DFT results

compound & case & functional & remark & defect formation energy [eV] \\
\hline
sylvanite (AuAgTe$_4$) & neutral Te monovacancy ($\mathrm{V_{Te}}$) (4-fold site), 24-atom cell, μ$_i$ = μ$_i$(pure element) & DFT-LDA & doubtful: it includes the strain energy of another functional's geometry & 1.41 \\